At the r²SCAN level, cleavage fracture on a (0001) plane decorated with Si_Ru substitutional defects in Ru (P6_3/mmc) (3.95 Si per nm² or 1 per 4 primitive cells of the plane, neutral cell, cut between atomic planes 2.13 Å apart) shows a maximum local magnetic moment at a rigid opening of 0.65 Å of 0.32 μB, a maximum local magnetic moment at a rigid opening of 0.9 Å of 0.44 μB, a maximum local magnetic moment at a rigid opening of 1.4 Å of 0.57 μB, a maximum local magnetic moment at a rigid opening of 2.2 Å of 0.60 μB and a maximum atomic moment m_max in the large-separation limit of rigid cleavage of 0.58 μB. At the r²SCAN level, a free-standing 0.73 nm thick (11-20) film of WC (P-6m2) (5 atomic layers) (remark: magnetic here, unlike the bulk, perhaps spuriously; functionals differ widely on its moments) shows a maximum atomic magnetic moment of 0.13 μB, a lowest site magnetic moment (largest moment taken as positive) of -0.04 μB and a sum of local magnetic moments per 10-atom cell of 0.14 μB. At the r²SCAN level, a free-standing 1.07 nm thick (001) film of TiSi2 (Fddd) (with a the shortest axis and c the longest, 5 atomic layers) (remark: magnetic here, unlike the bulk, perhaps spuriously; functionals differ widely on its moments) shows a maximum atomic magnetic moment of 0.32 μB, a lowest site magnetic moment (largest moment taken as positive) of -0.06 μB and a sum of local magnetic moments per 15-atom cell of 0.56 μB. According to r²SCAN, a free-standing 0.62 nm diameter [0001] nanowire of TaN (P-6m2) (8 atoms per repeat, as Ta4N4) (remark: partly reconstructed from the ideal cut; magnetic here, unlike the bulk, perhaps spuriously) has a maximum atomic magnetic moment of 0.34 μB, a lowest site magnetic moment (largest moment taken as positive) of -0.34 μB and a sum of local magnetic moments per 8-atom cell of 0.00 μB.